Q: What does DFT-r2SCAN give for IrRu2O6 in P-3m1, trigonal?
A: The second-order elastic constant C33 is 469.0 GPa, the second-order elastic constant C44 is 152.6 GPa, the νH is 0.381, the polycrystalline longitudinal elastic wave velocity vl is 6.646 km s⁻¹, the vt (polycrystal) is 2.910 km s⁻¹ and the Debye temperature (elastic) is 462.9 K.

Q: What does DFT-PBEsol give for MoNb3C4 in I4/mmm, tetragonal (lattice parameters set to Zr3MoC4 values)?
A: The second-order elastic constant C33 is 440.5 GPa, the second-order elastic constant C44 is 141.1 GPa, the νH is 0.203, the polycrystalline longitudinal elastic wave velocity vl is 7.492 km s⁻¹, the vt (polycrystal) is 4.572 km s⁻¹ and the Debye temperature (elastic) is 657.5 K.